Relaxed structures from a DFT study of interstitial O near the interface of Al2O3 on GaN(0001)

They can include metastable forms and reference structures, such as a clean host or a free molecule. Learned potentials proposed many of the starting structures, and made any amorphous part.

A periodic cell (Al52Ga75H4N75O80, charge +2), relaxed in r2SCAN:
286
Lattice="11.4785 0 0 -0.4415 11.47 0 -0.3313 -0.3754 23.6772" pbc="T T T"
N 7.853 5.501 0.034
N 0.789 10.084 0.034
N 8.728 2.458 0.101
N 2.519 4.004 0.069
N 10.944 4.788 0.112
N 6.96 8.552 0.15
N 6.525 0.168 0.212
N 0.329 1.687 0.181
N 4.745 6.263 0.163
N 1.679 7.063 0.245
N 3.899 9.362 0.182
N 10.039 7.834 0.292
N 9.15 10.884 0.272
Ga 7.336 3.742 0.642
Ga 5.149 1.482 0.652
Ga 2.154 2.195 0.678
Ga 10.465 3.01 0.74
Ga 4.3 4.469 0.735
Ga 2.538 10.624 0.729
Ga 8.287 0.722 0.812
Ga 1.219 5.244 0.775
Ga 9.568 6.008 0.783
Ga 6.547 6.752 0.761
Ga 3.476 7.572 0.803
Ga 0.337 8.357 0.823
Ga 5.661 9.824 0.81
Ga 10.96 11.332 0.775
Ga 8.679 9.084 0.875
N 7.369 3.74 2.644
N 8.273 0.671 2.742
N 5.176 1.439 2.65
N 2.113 2.203 2.658
N 10.489 2.97 2.71
N 4.293 4.492 2.705
N 1.226 5.266 2.726
N 9.602 6.02 2.743
N 6.525 6.787 2.728
N 3.432 7.56 2.747
N 2.533 10.619 2.702
N 10.95 11.368 2.725
N 0.349 8.329 2.766
N 8.72 9.09 2.805
N 5.641 9.847 2.751
Ga 6.496 0.176 3.344
Ga 3.428 0.93 3.328
Ga 0.36 1.687 3.311
Ga 8.681 2.471 3.288
Ga 5.623 3.212 3.311
Ga 2.541 3.974 3.347
Ga 10.943 4.76 3.338
Ga 7.835 5.495 3.344
Ga 4.759 6.27 3.347
Ga 1.671 7.043 3.382
Ga 10.056 7.803 3.383
Ga 6.953 8.566 3.394
Ga 3.863 9.353 3.358
Ga 0.793 10.109 3.395
Ga 9.177 10.884 3.379
N 8.655 2.448 5.23
N 6.499 0.168 5.295
N 3.412 0.931 5.293
N 0.352 1.688 5.285
N 5.614 3.222 5.276
N 2.525 3.982 5.318
N 10.941 4.759 5.31
N 7.849 5.513 5.305
N 4.758 6.288 5.305
N 1.66 7.041 5.336
N 10.061 7.801 5.341
N 6.968 8.585 5.34
N 3.858 9.352 5.312
N 0.777 10.109 5.347
N 9.188 10.886 5.338
Ga 10.441 2.947 5.719
Ga 8.264 0.666 5.924
Ga 5.177 1.442 5.93
Ga 7.373 3.737 5.915
Ga 4.301 4.503 5.917
Ga 6.529 6.794 5.945
Ga 3.432 7.566 5.941
Ga 5.625 9.86 5.944
Ga 11.388 -0.075 5.99
Ga 2.104 2.2 5.969
Ga 1.222 5.264 5.98
Ga 9.606 6.019 5.96
Ga 0.343 8.322 5.982
Ga 8.743 9.095 5.965
Ga 2.542 10.626 5.971
N 10.082 2.807 7.596
N 8.252 0.605 7.886
N 5.201 1.44 7.881
N 2.176 2.181 7.938
N 7.344 3.761 7.871
N 4.298 4.523 7.862
N 9.617 6.022 7.923
N 6.56 6.81 7.889
N 3.454 7.58 7.89
N 0.354 8.309 7.941
N 8.774 9.107 7.917
N 5.631 9.856 7.891
N 2.541 10.62 7.925
N -0.059 -0.081 7.96
N 1.267 5.311 7.96
O 11.091 3.116 8.441
Ga 5.588 3.236 8.505
Ga 4.787 6.301 8.493
Ga 6.99 8.613 8.518
Ga 3.875 9.358 8.549
Ga 6.49 0.158 8.557
Ga 3.491 0.905 8.594
Ga 8.503 2.385 8.566
Ga 2.58 3.979 8.568
Ga 7.846 5.521 8.572
Ga 1.728 7.1 8.593
Ga 10.062 7.828 8.599
Ga 0.811 10.055 8.63
Ga 9.202 10.891 8.594
Ga 11.018 5.048 8.744
Ga 0.628 1.479 8.809
N 5.652 3.254 10.421
N 4.8 6.321 10.41
N 7.007 8.669 10.444
N 6.515 0.244 10.495
N 3.43 0.92 10.545
N 8.763 2.46 10.452
N 2.62 3.97 10.524
N 7.838 5.538 10.525
N 10.085 7.764 10.545
N 3.873 9.379 10.483
N 9.24 10.895 10.534
N 10.91 4.806 10.642
N 1.724 7.042 10.568
N 0.819 10.017 10.589
N 0.409 1.605 10.719
Ga 10.509 2.939 11.122
Ga 7.407 3.732 11.067
Ga 4.407 4.561 11.084
Ga 1.29 5.237 11.076
Ga 6.527 6.875 11.083
Ga 3.518 7.594 11.105
Ga 8.782 9.117 11.111
Ga 5.652 9.919 11.076
Ga 8.301 0.669 11.189
Ga 5.186 1.516 11.173
Ga 2.558 10.609 11.23
Ga 2.197 2.213 11.291
Ga 9.535 6.053 11.336
Ga 0.356 8.238 11.283
Ga -0.497 11.245 11.358
H 8.334 0.641 12.718
O 6.599 7.402 12.836
O 4.829 1.933 12.927
O 7.335 3.368 12.871
O 4.793 4.781 12.918
O 1.153 5.039 12.882
O 3.895 7.503 12.898
O 9.088 8.966 12.93
O 5.347 10 12.882
O 1.854 2.473 13.095
O 10.404 3.019 13.057
O -0.234 10.697 13.124
O 2.566 10.847 13.102
O 9.027 6.14 13.156
O 0.236 7.848 13.173
Al 8.147 7.688 13.69
Al 5.608 3.305 13.753
Al 0.501 3.611 13.819
Al 5.307 8.384 13.824
Al 8.74 2.906 13.89
Al 4.043 6.062 13.935
Al 4.179 10.898 13.945
Al 0.858 6.392 13.982
Al 10.578 9.198 14.108
Al 1.144 11.147 14.341
Al 2.816 2.421 14.605
O 8.658 1.332 14.747
O -0.286 5.229 14.827
O 2.451 6.209 14.784
Al 9.343 5.74 14.938
O 6.973 8.63 14.865
O 5.532 0.482 15.015
O 4.117 3.61 14.997
O 4.256 9.424 14.976
O 5.103 6.862 15.064
O 9.66 7.633 15.11
O 3.034 0.749 15.239
O 0.415 0.794 15.191
O 6.656 2.984 15.224
O 8.986 4.017 15.189
O 0.718 9.625 15.247
O 9.443 10.248 15.232
Al 10.141 0.504 15.388
O 1.335 3.166 15.398
Al 7.026 1.18 15.597
O 7.541 5.949 15.656
Al 7.96 9.65 15.964
Al 6.511 7.322 16.142
Al 7.463 4.227 16.292
Al 4.502 0.844 16.509
Al 2.431 6.502 16.53
Al -0.148 5.064 16.637
O 7.254 11.108 16.568
Al 0.605 1.98 16.664
Al 4.347 3.972 16.732
Al 4.076 9.166 16.668
O 10.313 1.447 16.86
O 0.746 6.513 16.877
O 2.595 8.224 16.865
Al 0.981 9.1 16.905
O 9.739 5.827 16.963
Al 9.626 7.613 17.036
O 7.973 8.274 17.094
O 6.142 1.455 17.21
O 3.801 2.376 17.268
O 5.921 4.538 17.364
O 3.226 5.213 17.428
O 5.33 8.059 17.355
O 10.769 8.908 17.444
O -0.02 3.564 17.532
O 3.977 10.759 17.465
O 8.496 3.829 17.778
Al 9.543 2.466 18.045
Al 7.134 0.382 18.089
O 1.51 1.408 18.138
O 1.557 9.862 18.484
Al 9.056 5.366 18.702
O 8.478 1.198 18.778
Al 3.269 2.318 18.953
O 9.695 7.221 19.007
Al 5.068 7.681 19.069
Al 10.268 9.315 19.121
Al 1.527 -0.019 19.216
Al 5.883 4.643 19.191
O 5.899 10.8 19.256
O -0.635 11.029 19.31
Al 0.298 3.469 19.4
O 2.123 3.681 19.368
Al 2.921 5.322 19.378
O 4.642 6.016 19.434
O 3.745 8.816 19.44
O 8.677 10.128 19.368
Al 4.086 10.657 19.363
O 10.551 2.2 19.516
O 10.69 4.958 19.485
O 1.664 6.644 19.453
O 3.389 0.607 19.607
Al 9.855 0.505 19.683
O 4.792 3.277 19.658
O 7.524 5.215 19.704
Al 1.941 8.447 19.652
Al -0.2 6.672 19.824
O 6.497 8.094 19.939
Al 7.104 9.691 19.864
O 0.109 8.51 20.084
O 1.573 -0.281 21.143
O 6.714 2.078 21.343
O 0.524 3.613 21.322
O 3.032 5.143 21.306
O 3.976 10.626 21.331
O 9.317 0.632 21.418
Al 5.223 2.938 21.525
O 5.798 4.766 21.533
O 2.033 8.645 21.476
O 3.4 2.286 21.555
O 8.946 3.858 21.579
Al 7.592 5.133 21.628
O 10.788 6.328 21.57
O 7.229 9.759 21.638
Al 3.161 0.459 21.662
O 8.018 6.919 21.729
O 10.021 9.262 21.743
Al 2.227 3.642 21.846
O 4.829 7.642 21.75
Al 0.47 9.587 21.754
Al 8.335 2.132 21.879
Al 10.595 4.524 21.89
Al 6.628 8.068 21.877
Al 4.474 5.896 21.968
Al 3.661 9.003 21.997
Al 9.624 7.529 22.137
Al 8.757 10.475 22.126
H -0.023 1.29 22.836
H 6.218 -0.241 22.867
H 1.344 6.721 22.901
N 3.084 0.508 23.647
N 5.247 2.863 23.642

A periodic cell (Al52Ga75H4N75O80, charge +2), relaxed in r2SCAN:
286
Lattice="11.4785 0 0 -0.4415 11.47 0 -0.3313 -0.3754 23.6772" pbc="T T T"
N 7.863 5.498 0.041
N 0.795 10.089 0.037
N 8.742 2.462 0.111
N 2.528 4.007 0.065
N 10.952 4.788 0.113
N 6.543 0.176 0.224
N 0.335 1.69 0.185
N 4.754 6.265 0.16
N 1.685 7.064 0.246
N 6.967 8.555 0.15
N 3.908 9.368 0.176
N 10.043 7.833 0.296
N 9.156 10.894 0.282
Ga 5.158 1.484 0.653
Ga 2.159 2.196 0.677
Ga 7.354 3.741 0.66
Ga 4.313 4.471 0.725
Ga 2.545 10.628 0.726
Ga 8.302 0.736 0.84
Ga 10.477 3.015 0.756
Ga 1.224 5.243 0.779
Ga 9.578 6.006 0.793
Ga 6.558 6.754 0.759
Ga 3.486 7.577 0.792
Ga 0.34 8.361 0.819
Ga 5.671 9.831 0.806
Ga 10.968 11.34 0.786
Ga 8.686 9.09 0.876
N 5.19 1.439 2.654
N 2.117 2.197 2.658
N 10.511 2.975 2.72
N 7.407 3.727 2.669
N 4.323 4.489 2.693
N 1.237 5.263 2.736
N 6.542 6.788 2.724
N 3.45 7.567 2.734
N 5.659 9.856 2.749
N 2.544 10.621 2.7
N 10.961 11.377 2.737
N 8.296 0.692 2.773
N 9.622 6.012 2.755
N 0.356 8.333 2.76
N 8.734 9.091 2.806
Ga 3.439 0.932 3.327
Ga 5.654 3.208 3.313
Ga 2.569 3.966 3.323
Ga 4.774 6.273 3.333
Ga 3.881 9.36 3.35
Ga 6.517 0.184 3.353
Ga 0.362 1.697 3.352
Ga 8.737 2.482 3.362
Ga 10.951 4.748 3.382
Ga 7.848 5.495 3.351
Ga 1.689 7.053 3.358
Ga 10.066 7.799 3.385
Ga 6.968 8.569 3.393
Ga 0.802 10.112 3.393
Ga 9.189 10.882 3.391
N 6.526 0.182 5.303
N 3.428 0.935 5.293
N 0.353 1.696 5.319
N 8.75 2.464 5.322
N 5.663 3.212 5.276
N 2.578 3.971 5.281
N 7.85 5.508 5.306
N 4.767 6.293 5.289
N 1.685 7.062 5.305
N 10.069 7.794 5.343
N 6.978 8.588 5.338
N 3.879 9.369 5.302
N 0.787 10.101 5.341
N 9.195 10.875 5.343
N 10.959 4.747 5.362
Ga 5.19 1.444 5.938
Ga 4.348 4.499 5.9
Ga 1.262 5.265 5.886
Ga 6.533 6.799 5.938
Ga 3.451 7.583 5.927
Ga 5.645 9.873 5.947
Ga -0.083 -0.082 5.994
Ga 8.293 0.673 5.952
Ga 2.11 2.205 5.962
Ga 10.509 2.958 5.988
Ga 7.417 3.731 5.951
Ga 9.602 6.017 5.975
Ga 0.349 8.314 5.98
Ga 8.755 9.087 5.979
Ga 2.547 10.629 5.965
N 4.432 4.503 7.84
N 1.685 5.371 7.793
N -0.066 -0.093 7.949
N 8.285 0.62 7.902
N 5.176 1.439 7.885
N 2.1 2.212 7.926
N 10.465 2.888 7.945
N 7.44 3.718 7.905
N 9.504 6.019 7.918
N 6.521 6.837 7.878
N 3.504 7.643 7.869
N 0.356 8.287 7.935
N 8.787 9.072 7.927
N 5.656 9.889 7.89
N 2.532 10.625 7.914
Ga 5.685 3.199 8.517
Ga 4.776 6.315 8.49
Ga 6.993 8.62 8.523
Ga 3.907 9.403 8.547
Ga 6.512 0.186 8.561
Ga 3.426 0.916 8.586
Ga 8.697 2.364 8.566
Ga 2.758 3.91 8.554
Ga 7.75 5.542 8.575
Ga 1.794 7.199 8.604
Ga 10.074 7.747 8.612
Ga 0.786 10.08 8.618
Ga 9.207 10.856 8.59
Ga 0.349 1.673 8.658
Ga 10.44 4.606 8.768
O 0.673 5.226 8.782
N 5.621 3.243 10.433
N 4.758 6.321 10.408
N 6.977 8.667 10.45
N 6.47 0.24 10.496
N 3.386 0.918 10.529
N 8.706 2.402 10.497
N 2.607 3.972 10.483
N 7.758 5.531 10.534
N 3.849 9.378 10.475
N 9.214 10.872 10.529
N 0.331 1.63 10.639
N 1.708 7.043 10.555
N 10.053 7.723 10.556
N 0.79 10.007 10.573
N 10.697 4.682 10.692
Ga 1.136 5.198 10.893
Ga 7.377 3.705 11.071
Ga 4.365 4.556 11.089
Ga 6.475 6.881 11.1
Ga 3.477 7.597 11.114
Ga 8.764 9.099 11.113
Ga 5.618 9.924 11.089
Ga 8.251 0.632 11.21
Ga 5.13 1.512 11.179
Ga 2.114 2.218 11.206
Ga 10.422 2.861 11.242
Ga 2.522 10.606 11.219
Ga 0.325 8.225 11.27
Ga -0.519 11.259 11.323
Ga 9.461 6.023 11.361
H 8.28 0.526 12.738
O 1.072 5.02 12.767
O 6.562 7.422 12.848
O 4.775 1.928 12.948
O 7.319 3.346 12.88
O 4.798 4.784 12.912
O 3.887 7.526 12.897
O 9.065 8.959 12.932
O 5.305 10.036 12.888
O 1.842 2.454 13.027
O 10.39 2.946 13.148
O 0.213 7.838 13.149
O -0.26 10.703 13.105
O 2.532 10.822 13.081
O 8.977 6.139 13.179
Al 8.116 7.692 13.702
Al 5.608 3.297 13.76
Al 0.519 3.597 13.788
Al 5.278 8.429 13.832
Al 8.708 2.906 13.941
Al 4.052 6.076 13.912
Al 0.852 6.359 13.897
Al 4.128 10.954 13.967
Al 10.559 9.189 14.102
Al 1.126 11.103 14.327
Al 2.861 2.379 14.501
O 2.44 6.168 14.722
O 8.659 1.32 14.762
O -0.269 5.235 14.819
Al 9.343 5.753 14.948
O 6.951 8.648 14.872
O 5.56 0.493 15.021
O 4.135 3.581 14.983
O 4.24 9.461 14.982
O 5.07 6.88 15.079
O 9.632 7.643 15.112
O 3.095 0.709 15.175
O 0.452 0.756 15.222
O 6.679 2.983 15.224
O 8.972 4.043 15.206
O 0.695 9.571 15.223
O 9.439 10.263 15.229
O 1.388 3.13 15.333
Al 10.168 0.518 15.384
Al 7.043 1.178 15.613
O 7.526 5.969 15.685
Al 7.958 9.663 15.961
Al 6.492 7.342 16.149
Al 7.45 4.242 16.298
Al 4.523 0.855 16.509
Al 2.459 6.519 16.463
Al 0.646 2.02 16.643
Al -0.112 5.14 16.63
O 7.254 11.11 16.587
Al 4.323 3.968 16.715
Al 4.083 9.193 16.673
O 10.335 1.536 16.817
O 0.755 6.638 16.805
O 2.634 8.224 16.839
Al 0.958 8.98 16.872
O 9.758 5.844 16.962
Al 9.594 7.625 17.042
O 7.954 8.295 17.101
O 6.156 1.47 17.223
O 3.802 2.37 17.265
O 5.9 4.531 17.356
O 3.195 5.216 17.396
O 5.331 8.083 17.365
O 10.739 8.914 17.439
O 0.099 3.641 17.506
O 3.991 10.779 17.48
O 8.495 3.846 17.78
Al 9.514 2.465 18.035
Al 7.131 0.381 18.101
O 1.524 1.421 18.132
O 1.538 9.827 18.452
Al 9.057 5.374 18.705
O 8.489 1.191 18.772
Al 3.27 2.313 18.95
O 9.678 7.215 19.012
Al 5.065 7.687 19.071
Al 10.278 9.34 19.11
Al 1.541 -0.033 19.18
Al 5.878 4.639 19.181
O 5.908 10.802 19.273
O -0.626 11.05 19.29
Al 0.314 3.488 19.372
O 2.144 3.685 19.383
Al 2.912 5.337 19.364
O 4.634 6.016 19.413
O 1.644 6.649 19.434
O 3.742 8.822 19.449
O 8.691 10.138 19.387
Al 4.098 10.661 19.374
O 10.557 2.224 19.477
O 10.691 4.964 19.48
O 3.388 0.601 19.605
Al 1.931 8.451 19.645
Al 9.871 0.523 19.686
O 4.806 3.264 19.659
O 7.517 5.214 19.703
Al -0.216 6.68 19.831
O 6.497 8.097 19.943
Al 7.117 9.689 19.868
O 0.096 8.516 20.086
O 1.577 -0.289 21.132
O 0.526 3.615 21.312
O 3.029 5.16 21.302
O 3.979 10.63 21.334
O 9.336 0.646 21.421
O 6.725 2.073 21.351
Al 5.232 2.936 21.52
O 5.797 4.766 21.534
O 2.03 8.639 21.473
O 3.408 2.288 21.557
O 8.949 3.86 21.579
Al 7.592 5.133 21.627
O 10.786 6.33 21.574
O 7.237 9.762 21.643
Al 3.158 0.46 21.657
O 8.017 6.919 21.732
O 4.831 7.643 21.747
Al 2.232 3.648 21.831
O 10.025 9.268 21.761
Al 0.47 9.589 21.756
Al 8.344 2.138 21.891
Al 10.6 4.523 21.889
Al 6.63 8.071 21.878
Al 4.475 5.898 21.967
Al 3.661 9.003 21.987
Al 9.622 7.532 22.142
Al 8.763 10.485 22.132
H -0.024 1.295 22.84
H 6.247 -0.226 22.879
H 1.347 6.716 22.902
N 3.092 0.511 23.646
N 5.265 2.863 23.648

A periodic cell (Al52Ga75H4N75O80, charge +2), relaxed in r2SCAN:
286
Lattice="11.4785 0 0 -0.4415 11.47 0 -0.3313 -0.3754 23.6772" pbc="T T T"
N 7.862 5.494 0.042
N 0.794 10.08 0.029
N 8.74 2.458 0.109
N 2.527 4.003 0.062
N 10.949 4.785 0.113
N 6.55 0.164 0.215
N 0.337 1.686 0.184
N 4.755 6.26 0.166
N 1.687 7.061 0.243
N 6.969 8.548 0.152
N 3.913 9.354 0.174
N 10.044 7.83 0.296
N 9.158 10.889 0.278
Ga 5.172 1.477 0.636
Ga 2.163 2.192 0.674
Ga 7.354 3.737 0.664
Ga 4.313 4.464 0.726
Ga 2.547 10.61 0.711
Ga 8.305 0.73 0.839
Ga 10.474 3.011 0.751
Ga 1.221 5.243 0.772
Ga 9.576 6.003 0.794
Ga 6.558 6.748 0.765
Ga 3.484 7.567 0.802
Ga 0.343 8.353 0.823
Ga 5.672 9.823 0.808
Ga 10.969 11.331 0.778
Ga 8.687 9.086 0.878
N 5.216 1.435 2.629
N 2.124 2.193 2.664
N 10.504 2.974 2.712
N 7.4 3.725 2.674
N 4.318 4.484 2.696
N 1.224 5.266 2.724
N 6.537 6.782 2.73
N 3.442 7.549 2.745
N 2.546 10.592 2.677
N 10.962 11.368 2.729
N 8.302 0.688 2.772
N 9.616 6.011 2.752
N 0.357 8.328 2.764
N 8.73 9.089 2.807
N 5.656 9.847 2.751
Ga 6.526 0.173 3.35
Ga 3.472 0.897 3.258
Ga 0.349 1.692 3.317
Ga 5.646 3.204 3.314
Ga 2.555 3.988 3.307
Ga 4.772 6.263 3.345
Ga 8.731 2.48 3.363
Ga 10.945 4.746 3.378
Ga 7.847 5.492 3.355
Ga 1.677 7.042 3.38
Ga 10.065 7.797 3.382
Ga 6.966 8.561 3.395
Ga 3.881 9.339 3.352
Ga 0.804 10.107 3.387
Ga 9.192 10.879 3.392
N 3.492 0.867 5.202
N 6.544 0.162 5.304
N 0.352 1.696 5.298
N 8.743 2.465 5.327
N 5.639 3.211 5.286
N 2.542 3.999 5.282
N 10.942 4.743 5.344
N 7.85 5.507 5.311
N 4.763 6.273 5.306
N 1.663 7.043 5.334
N 10.066 7.801 5.337
N 6.976 8.577 5.34
N 3.883 9.329 5.308
N 0.79 10.11 5.341
N 9.205 10.88 5.348
Ga 2.174 2.164 5.701
Ga 5.211 1.423 5.914
Ga 7.401 3.733 5.946
Ga 4.314 4.489 5.91
Ga 6.534 6.788 5.942
Ga 3.435 7.55 5.941
Ga 5.644 9.856 5.948
Ga 2.563 10.599 5.944
Ga -0.073 -0.077 5.99
Ga 8.301 0.674 5.956
Ga 10.507 2.963 5.979
Ga 1.216 5.267 5.974
Ga 9.607 6.022 5.968
Ga 0.342 8.325 5.98
Ga 8.751 9.086 5.966
N 2.444 1.876 7.586
N 8.301 0.663 7.916
N 5.229 1.422 7.874
N 7.366 3.749 7.9
N 4.294 4.506 7.868
N 9.59 6.024 7.92
N 6.54 6.811 7.888
N 3.422 7.544 7.895
N 0.32 8.349 7.936
N 8.758 9.082 7.918
N 5.637 9.866 7.899
N 2.55 10.538 7.902
N -0.079 -0.076 7.961
N 10.43 2.971 7.951
N 1.17 5.347 7.955
O 1.622 2.631 8.337
Ga 5.605 3.217 8.52
Ga 4.79 6.309 8.498
Ga 6.979 8.606 8.523
Ga 3.89 9.305 8.545
Ga 6.548 0.165 8.568
Ga 3.581 0.742 8.623
Ga 8.654 2.463 8.558
Ga 10.874 4.763 8.605
Ga 7.831 5.529 8.571
Ga 1.65 7.13 8.59
Ga 10.054 7.787 8.598
Ga 0.788 10.096 8.635
Ga 9.174 10.843 8.59
Ga 2.588 4.303 8.667
Ga 0.006 1.619 8.809
N 5.605 3.254 10.44
N 4.772 6.327 10.417
N 6.465 0.256 10.508
N 3.376 0.927 10.522
N 8.714 2.455 10.492
N 7.798 5.537 10.53
N 10.055 7.758 10.547
N 6.974 8.673 10.451
N 3.842 9.379 10.477
N 9.199 10.886 10.533
N 2.596 4.035 10.557
N 10.857 4.75 10.573
N 1.682 7.053 10.565
N 0.779 10.033 10.59
N 0.269 1.629 10.71
Ga 7.369 3.727 11.069
Ga 4.389 4.575 11.121
Ga 1.185 5.258 11.059
Ga 6.501 6.881 11.093
Ga 3.479 7.596 11.106
Ga 8.753 9.108 11.117
Ga 5.617 9.927 11.086
Ga 8.259 0.669 11.2
Ga 5.124 1.529 11.195
Ga 2.088 2.229 11.173
Ga 10.421 2.961 11.223
Ga 2.518 10.6 11.23
Ga 9.513 6.035 11.304
Ga 0.316 8.249 11.284
Ga -0.544 11.251 11.366
H 8.29 0.59 12.73
O 6.578 7.41 12.846
O 7.301 3.353 12.877
O 4.802 4.803 12.937
O 1.09 5.045 12.866
O 3.885 7.528 12.895
O 9.069 8.966 12.936
O 5.306 10.032 12.888
O 4.724 1.971 12.956
O 1.829 2.461 13.003
O 10.378 3.027 13.124
O -0.26 10.696 13.13
O 2.535 10.819 13.087
O 9.027 6.136 13.151
O 0.214 7.846 13.168
Al 8.134 7.681 13.692
Al 5.604 3.314 13.774
Al 0.52 3.595 13.817
Al 5.293 8.423 13.829
Al 8.697 2.918 13.934
Al 4.047 6.093 13.928
Al 0.843 6.395 13.978
Al 4.129 10.934 13.976
Al 10.559 9.19 14.115
Al 1.131 11.1 14.346
Al 2.888 2.369 14.456
O 8.668 1.328 14.756
O 2.45 6.196 14.759
O -0.271 5.239 14.863
Al 9.352 5.749 14.94
O 6.962 8.647 14.863
O 5.56 0.5 15.007
O 4.138 3.58 14.993
O 4.25 9.452 14.989
O 5.083 6.888 15.078
O 9.637 7.64 15.113
O 3.096 0.704 15.169
O 0.452 0.756 15.229
O 6.687 2.984 15.221
O 8.971 4.044 15.207
O 0.703 9.567 15.239
O 9.443 10.265 15.24
O 1.413 3.112 15.324
Al 10.169 0.522 15.395
Al 7.046 1.179 15.606
O 7.532 5.971 15.672
Al 7.957 9.664 15.956
Al 6.501 7.345 16.146
Al 7.452 4.247 16.299
Al 4.523 0.857 16.506
Al 2.464 6.526 16.497
Al 0.661 2.025 16.645
O 7.252 11.112 16.578
Al 4.317 3.962 16.723
Al -0.118 5.161 16.667
Al 4.092 9.192 16.681
O 10.34 1.555 16.816
O 0.749 6.669 16.805
O 2.643 8.228 16.863
Al 0.958 8.972 16.888
O 9.748 5.853 16.979
Al 9.591 7.632 17.049
O 7.953 8.297 17.098
O 6.157 1.47 17.214
O 3.802 2.364 17.274
O 5.899 4.532 17.355
O 3.189 5.21 17.411
O 5.339 8.08 17.368
O 10.734 8.919 17.447
O 0.131 3.652 17.506
O 3.996 10.781 17.478
O 8.495 3.849 17.782
Al 9.504 2.463 18.038
Al 7.127 0.377 18.095
O 1.523 1.419 18.14
O 1.54 9.826 18.46
Al 9.053 5.378 18.714
O 8.486 1.185 18.767
Al 3.276 2.309 18.961
O 9.677 7.226 19.026
Al 5.071 7.684 19.074
Al 10.272 9.333 19.124
Al 1.539 -0.035 19.186
Al 5.879 4.639 19.183
O 5.908 10.801 19.27
O -0.628 11.046 19.299
Al 0.317 3.486 19.373
O 2.149 3.679 19.399
Al 2.916 5.331 19.378
O 4.637 6.014 19.413
O 1.647 6.645 19.432
O 3.748 8.819 19.449
O 8.686 10.14 19.385
Al 4.098 10.659 19.377
O 10.553 2.227 19.473
O 10.697 4.97 19.467
O 3.39 0.596 19.608
Al 1.938 8.449 19.648
Al 9.869 0.521 19.686
O 4.808 3.264 19.66
O 7.516 5.215 19.706
Al -0.213 6.681 19.838
O 6.503 8.095 19.943
Al 7.115 9.689 19.871
O 0.104 8.513 20.09
O 1.579 -0.294 21.134
O 6.726 2.071 21.345
O 0.523 3.614 21.311
O 3.031 5.159 21.307
O 3.983 10.624 21.335
O 9.334 0.644 21.419
Al 5.234 2.934 21.525
O 5.797 4.764 21.535
O 2.036 8.634 21.473
O 3.409 2.283 21.556
O 8.949 3.858 21.577
Al 7.592 5.13 21.634
O 10.785 6.324 21.575
O 7.236 9.76 21.645
Al 3.162 0.454 21.659
O 8.019 6.914 21.733
O 4.836 7.636 21.744
Al 2.231 3.643 21.828
O 10.022 9.263 21.751
Al 0.473 9.582 21.754
Al 8.342 2.135 21.891
Al 10.598 4.519 21.896
Al 6.633 8.067 21.881
Al 4.477 5.894 21.975
Al 3.667 8.995 21.988
Al 9.623 7.529 22.143
Al 8.763 10.482 22.13
H -0.019 1.292 22.839
H 6.263 -0.249 22.871
H 1.353 6.72 22.899
N 3.095 0.504 23.646
N 5.266 2.862 23.641
